Simulation summary

Within PET-OMat-S (machine-learned potential), ordered Hf₀.₅Zr₀.₅MoN₂ (Pmm2, orthorhombic) (Pmm2-ordered, unlike-pair fraction 62%) is found to have a relative energy taking the Pmm2 atomic ordering with 46% unlike-species pairs as zero of -115.6 meV per atom.